Simulation summary

HfVSb [I4/mmm] by DFT (r2SCAN) => absorption of a small sphere in water (400 to 700 nm) 15 μm²/μm³, absorption of a small sphere in water (700 to 1350 nm) 5.4 μm²/μm³
LaCu2Ga2 [P4/nmm] by DFT (r2SCAN) => absorption of a small sphere in water (400 to 700 nm) 24 μm²/μm³, absorption of a small sphere in water (700 to 1350 nm) 5.2 μm²/μm³
Mg5ZnGa [P4/mmm] by DFT (r2SCAN) => absorption of a small sphere in water (400 to 700 nm) 8.7 μm²/μm³, absorption of a small sphere in water (700 to 1350 nm) 2.6 μm²/μm³
La2PdCu5 [Cmcm] by DFT (r2SCAN) => absorption of a small sphere in water (400 to 700 nm) 20 μm²/μm³, absorption of a small sphere in water (700 to 1350 nm) 5.2 μm²/μm³
Ti8C2N [C2/m] by DFT (r2SCAN) => absorption of a small sphere in water (400 to 700 nm) 15 μm²/μm³, absorption of a small sphere in water (700 to 1350 nm) 5.7 μm²/μm³
LaCuPb [P63/mmc] by DFT (r2SCAN) => absorption of a small sphere in water (400 to 700 nm) 16 μm²/μm³, absorption of a small sphere in water (700 to 1350 nm) 4.9 μm²/μm³
Nb2V3Ga [P63/mmc] by DFT (r2SCAN) => absorption of a small sphere in water (400 to 700 nm) 11 μm²/μm³, absorption of a small sphere in water (700 to 1350 nm) 4.1 μm²/μm³
Sr2Pt4Ge3Si [P-4m2] by DFT (r2SCAN) => absorption of a small sphere in water (400 to 700 nm) 30 μm²/μm³, absorption of a small sphere in water (700 to 1350 nm) 4.9 μm²/μm³
HfTi3In2C2 [P3m1] by DFT (r2SCAN) => absorption of a small sphere in water (400 to 700 nm) 14 μm²/μm³, absorption of a small sphere in water (700 to 1350 nm) 5.1 μm²/μm³
La3Ir2Zn3 [Cmcm] by DFT (r2SCAN) => absorption of a small sphere in water (400 to 700 nm) 15 μm²/μm³, absorption of a small sphere in water (700 to 1350 nm) 6.0 μm²/μm³
Co3PtSe8 [C2/m] by r2SCAN+rVV10 => absorption of a small sphere in water (400 to 700 nm) 15 μm²/μm³, absorption of a small sphere in water (700 to 1350 nm) 6.5 μm²/μm³
Y2Pd2Pt4B [I4/mmm] by DFT (r2SCAN) => absorption of a small sphere in water (400 to 700 nm) 12 μm²/μm³, absorption of a small sphere in water (700 to 1350 nm) 5.2 μm²/μm³